Calculated properties

bare TiN(100), reaction [C4H9S]* + ZrCp(NMe2)3 → NMe2* + [C4H9S]Zr(C5H5)(NMe2)2 (ZrCp(NMe2)3 = (cyclopentadienyl)tris(dimethylamido)zirconium) at a full inhibitor layer of butanethiol (bound by BuSH → C4H9S* + ½ H2; 5.6 per nm²), less one molecule per cell,, 1.78 nm² cell, gas at 10 Pa | transition-state theory on rev-vdW-DF2//r2SCAN+rVV10 (remark: not checked against measurements; from a constrained structure, not a true saddle; its electronic state is in doubt; the reference layer relaxed to a lower form; with estimated vibrations) | activation energy for reaction out of the adsorbed state from the Arrhenius equation at 250 °C 4.90 eV | log10 of the first-order rate constant for reaction of the adsorbed species, in s⁻¹, at 250 °C -39.2
bare Cu(111) slab, reaction RuO4 → RuO3* + O* at a full inhibitor layer of octylphosphonic acid (bound by OctPO3H2 → PC8H18O3* + ½ H2; 5.4 per nm²), supercell area of 1.48 nm² | optB88-vdW//r2SCAN+rVV10 (remark: not checked against measurements; the inhibitors move aside, over an unknown barrier) | E(adsorbed products) − E(separated reactants) 0.99 eV
non-crystalline HfO2 with 6.7 surface OH groups per square nanometer, ZrCl4 adsorbed on a full inhibitor layer of butanethiol (bound by BuSH + OH* → C4H9S* + H2O; 3.3 per nm²), cell footprint 1.19 nm², gas pressure set to 10 Pa | transition-state theory on ωB97M-V//r2SCAN+rVV10 (remark: not checked against measurements; one patch of a glass that a learned potential made; with estimated vibrations) | base-10 logarithm of the equilibrium fractional coverage of the intact adsorbate at 250 °C, without reactions 0.0
bare Ru(0001) slab, reaction HfCl4 → HfCl4* (between the inhibitors) at a full inhibitor layer of (dimethylamino)dimethyl(octyl)silane (bound by SiMe2(nOct)(NMe2) → SiC12H28N* + ½ H2; 1.9 per nm²), less one molecule per cell,, cell footprint 1.57 nm², gas pressure set to 10 Pa | transition-state theory on rev-vdW-DF2//r2SCAN+rVV10 (remark: not checked against measurements; from a constrained structure, not a true saddle; the inhibitors move aside, over an unknown barrier; the reference layer relaxed to a lower form; the top may be a constrained point on the way into the layer; with estimated vibrations) | log10 of the rate constant of the reverse reaction in s⁻¹ at 250 °C -6.9 | base-10 logarithm of the reactive sticking coefficient, 250 °C -0.1
bare W(110) slab, tris(cyclopentadienyl)lanthanum adsorbed on a full inhibitor layer of aniline (bound by aniline → C6H6N* + ½ H2; 2.7 per nm²), cell footprint 1.48 nm², gas pressure set to 10 Pa | transition-state theory on r2SCAN+rVV10 (remark: not checked against measurements; with estimated vibrations) | base-10 logarithm of the equilibrium fractional coverage of the intact adsorbate at 250 °C, without reactions -2.1
non-crystalline SiO2 with 4.1 surface OH groups per square nanometer, reaction [C2H3O2]* + CoCp(CO)2 → [C2H3O2]Co(C5H5)(CO)* + CO (CoCp(CO)2 = dicarbonyl(cyclopentadienyl)cobalt) at a full inhibitor layer of acetic acid (bound by AcOH + OH* → C2H3O2* + H2O; 3.4 per nm²), supercell area of 1.45 nm² | r2SCAN+rVV10 (remark: not checked against measurements; an unconfirmed saddle; one patch of a glass that a learned potential made; the slab has a lower form) | transition-state level, with the zero of energy at the separated reactants 1.26 eV | transition-state energy relative to the adsorbed state 1.95 eV